DFT results

HSE06 run on interstitial H in amorphous In-Ga-Zn oxide (In:Ga:Zn = 3:1:2), mean over sites (remark: a learned potential made the glass; not checked against measurements; only 8 of 28 sites gave a value; in r2SCAN it would probably ionise first at some sites; a larger cell would probably lower r2SCAN's barrier at most sites) finished: minimum one-step migration barrier of H from a metal cation to a lattice oxygen, giving OH, in the -1 charge state = 1.27 eV
transition-state theory on ωB97M-V//r2SCAN+rVV10 with a CCSD(T) cluster correction run on dimerized Si0.5Ge0.5(100)-2×1 with one H adsorbed at each end of every dimer, reaction Si-H* + SiH2Cl2 → Si-SiH2Cl* + HCl (ligand exchange on a hydrogen-ended surface), 1.22 nm² supercell (remark: not checked against measurements; one random arrangement of the alloy) finished: log10 of the reaction rate per free site in s⁻¹ from the gas at 1 Torr and 100 °C = -22.3, log10 of the reaction rate per free site in s⁻¹ from the gas at 1 Torr and 200 °C = -17.1, log10 of the reaction rate per free site in s⁻¹ from the gas at 1 Torr and 300 °C = -13.8, log10 of the reaction rate per free site in s⁻¹ from the gas at 1 Torr and 400 °C = -11.3, log₁₀ of the first-order rate constant for reaction from the adsorbed state, in s⁻¹, at 100 °C = -15.2, log₁₀ of the first-order rate constant for reaction from the adsorbed state, in s⁻¹, at 200 °C = -9.3
PBEsol on HSE06 geometries run on diamond cubic Si (space group Fd-3m), Pt on Si's site, charge +1, spin 1/2, about C3v symmetry, nucleus: Si with 4 Si at 2.36 Å, 9.81 Å from the atom with the most spin, mean of 3 alike finished: integrated spin magnetization in the atom's Voronoi volume = 0.009 electrons
PBEsol on rescaled r2SCAN geometries (VASP) run on germanium (Ge) (space group Fd-3m), Se substituting for Ge at an intrinsic stacking fault (ISF) on (111), defect charge of 0 (remark: not checked against measurements; the reference site may not be converged) finished: E_seg at the site nearest the fault plane, negative for binding = -0.275 eV